When GaAl4As5 (Imm2) is calculated with GFN1-xTB (tight binding), the bulk elastic modulus is 65 GPa.

When Ti₂VSi₃ (Amm2) is calculated with optB86b-vdW, the formation energy is -0.49 eV per atom.

We ran r2SCAN on NbZn₂Ga (P4/mmm) (remark: without LO-TO splitting) and found that its highest Γ-point phonon frequency is 252 cm^-1.

When Ag₂Ga₂STe₃ (C2) (at 1.5 GPa) is calculated with r2SCAN, the calculated minimum direct band gap is 1.010 eV.

When Sc₄As₃S (Cmmm) (-1% biaxial strain in the (001) plane) is calculated with r²SCAN+SOC, the density of states N(E) averaged over approximately E_F ± 0.2 eV is 0.228 states/eV per atom, the total energy per atom referenced to zero strain is 2.539 meV per atom and the mean biaxial stress (tension positive) is -2.087 GPa.

We ran AM05 on NaCuCdS2 (P3m1) and found that its formation energy is -0.59 eV per atom.

We ran PBEsol on Pt7Sb (Fm-3m) (remark: without LO-TO splitting) and found that its highest Γ-point phonon frequency is 187 cm^-1.

When B₄AlSb₃As₂ (Imm2) (+1.5% uniaxial strain along [001]) is calculated with AM05, the density of states N(E) averaged over approximately E_F ± 0.2 eV is 0.081 states/eV per atom.

When BaO3 (Aea2) is calculated with SevenNet-0+D3(BJ) (machine-learned potential), the frequency of the lowest Γ-point optical mode (negative values denote imaginary frequencies) is 36.87 cm^-1.

We ran RPA@r²SCAN on WC-type ZrSe (P-6m2) and found that its formation energy is -1.56 eV per atom.

We ran r2SCAN on Zr₂ZnN (R3̄m) and found that its C13 is 84.07 GPa, its C33 is 199.8 GPa, its C44 is 74.21 GPa, its isotropic Poisson ratio (VRH) is 0.269, its longitudinal wave velocity of the polycrystalline aggregate is 5.877 km s⁻¹ and its transverse sound velocity v_t of the polycrystalline aggregate is 3.303 km s⁻¹.

We ran HSE06 on Fe₂PtPd (Cmmm) and found that its formation energy is -0.46 eV per atom.